Computed values

Within DFT-r2SCAN, WTa3 [P4/mmm, #123] is found to have a superconducting gap of 0.61 meV, a gap spread of 39 %, a London penetration depth of 31 nm, a coherence length of 140 nm, a Sommerfeld coefficient with phonon enhancement of 16 mJ/(K² mol of formula units) and a states of both spins at Fermi level of 0.99 per eV per atom.
RbNH2SO3 [Pbca] was studied in DFT-r2SCAN, where its rms displacement along one axis at 0 K (Rb) equals 0.054 Å, its rms displacement along one axis at 0 K (N) equals 0.071 Å, its rms displacement along one axis at 0 K (H) equals 0.138 Å, its rms displacement along one axis at 0 K (S) equals 0.051 Å and its rms displacement along one axis at 0 K (O) equals 0.075 Å.